Calculated properties

| crystal | space group | functional | result |
|---|---|---|---|
| Ni3Pt | #139 | DFT-r2SCAN | product of resistivity and electron mean free path along the least favourable axis 6.96 ×10⁻¹⁶ Ω m²; transport spin polarization 28 % |
| HgPd4F12 | #139 | DFT-r2SCAN | product of resistivity and electron mean free path along the least favourable axis 538 ×10⁻¹⁶ Ω m² |
| Y2PdPt4Al3 | P-4m2 | DFT-r2SCAN | product of resistivity and electron mean free path along the least favourable axis 32.4 ×10⁻¹⁶ Ω m² |
| Cu3Au | #194 | DFT-r2SCAN | product of resistivity and electron mean free path along the least favourable axis 9.15 ×10⁻¹⁶ Ω m² |
| LaAuGa2 | Cmcm | DFT-r2SCAN | product of resistivity and electron mean free path along the least favourable axis 31.8 ×10⁻¹⁶ Ω m² |
| Er3Pt | #62 | DFT-r2SCAN | product of resistivity and electron mean free path along the least favourable axis 31.9 ×10⁻¹⁶ Ω m²; transport spin polarization 1 % |
| Co4NiAl5 | #123 | DFT-r2SCAN | product of resistivity and electron mean free path along the least favourable axis 17.7 ×10⁻¹⁶ Ω m² |
| MgCrV3S8 | #160 | DFT-r2SCAN | product of resistivity and electron mean free path along the least favourable axis 102 ×10⁻¹⁶ Ω m²; transport spin polarization 100 % |
| hcp iridium | #194 | DFT-r2SCAN | product of resistivity and electron mean free path along the least favourable axis 4.82 ×10⁻¹⁶ Ω m² |
| La5Y3 | Pmmm | DFT-r2SCAN | product of resistivity and electron mean free path along the least favourable axis 41.5 ×10⁻¹⁶ Ω m² |
| Ni15Ge4Si | #123 | DFT-r2SCAN | product of resistivity and electron mean free path along the least favourable axis 42.5 ×10⁻¹⁶ Ω m²; transport spin polarization 2 % |
| Sr2Au3 | Immm | DFT-r2SCAN | product of resistivity and electron mean free path along the least favourable axis 23.7 ×10⁻¹⁶ Ω m² |
| YTi2Rh3 | #123 | DFT-r2SCAN | product of resistivity and electron mean free path along the least favourable axis 50.5 ×10⁻¹⁶ Ω m² |
| Mg6AgGa | #139 | DFT-r2SCAN | product of resistivity and electron mean free path along the least favourable axis 11.2 ×10⁻¹⁶ Ω m² |
| Sr2In5Ga3 | #115 | DFT-r2SCAN | product of resistivity and electron mean free path along the least favourable axis 92.0 ×10⁻¹⁶ Ω m² |
| CrPt5 | #189 | DFT-r2SCAN | product of resistivity and electron mean free path along the least favourable axis 11.6 ×10⁻¹⁶ Ω m² |
| NiAuSn6 | #148 | DFT-r2SCAN | product of resistivity and electron mean free path along the least favourable axis 15.3 ×10⁻¹⁶ Ω m² |
| WMnPt4 | P4/mmm | DFT-r2SCAN | product of resistivity and electron mean free path along the least favourable axis 25.2 ×10⁻¹⁶ Ω m² |
| In15SnO24 | #148 | DFT-r2SCAN | product of resistivity and electron mean free path along the least favourable axis 84.0 ×10⁻¹⁶ Ω m² |
| Zr2Pd2CuAgIn2 | #115 | DFT-r2SCAN | product of resistivity and electron mean free path along the least favourable axis 20.9 ×10⁻¹⁶ Ω m² |
| Ni15Cu4Ga | #123 | DFT-r2SCAN | product of resistivity and electron mean free path along the least favourable axis 12.4 ×10⁻¹⁶ Ω m²; transport spin polarization 39 % |
| BaAg2In | #194 | DFT-r2SCAN | product of resistivity and electron mean free path along the least favourable axis 34.9 ×10⁻¹⁶ Ω m² |
| Pt2Te3 | #166 | r2SCAN+rVV10 | product of resistivity and electron mean free path along the least favourable axis 63.5 ×10⁻¹⁶ Ω m² |
| La5InAl4 | #123 | DFT-r2SCAN | product of resistivity and electron mean free path along the least favourable axis 55.5 ×10⁻¹⁶ Ω m² |
| ScMgZn17 | #160 | DFT-r2SCAN | product of resistivity and electron mean free path along the least favourable axis 19.4 ×10⁻¹⁶ Ω m² |
| NbAu4Zn3 | P4/mmm | DFT-r2SCAN | product of resistivity and electron mean free path along the least favourable axis 17.7 ×10⁻¹⁶ Ω m² |
| NbRh5Zn2 | #139 | DFT-r2SCAN | product of resistivity and electron mean free path along the least favourable axis 14.2 ×10⁻¹⁶ Ω m² |
| ScTiCo4Al2 | P4/mmm | DFT-r2SCAN | product of resistivity and electron mean free path along the least favourable axis 24.7 ×10⁻¹⁶ Ω m² |
| Sc2ZrCu4Si4 | #71 | DFT-r2SCAN | product of resistivity and electron mean free path along the least favourable axis 28.7 ×10⁻¹⁶ Ω m² |
| ScRuRh2B | #123 | DFT-r2SCAN | product of resistivity and electron mean free path along the least favourable axis 15.8 ×10⁻¹⁶ Ω m² |
| Ni2AuAl2 | #127 | DFT-r2SCAN | product of resistivity and electron mean free path along the least favourable axis 16.3 ×10⁻¹⁶ Ω m² |
| La2Pt3ZnAl4 | #115 | DFT-r2SCAN | product of resistivity and electron mean free path along the least favourable axis 32.3 ×10⁻¹⁶ Ω m² |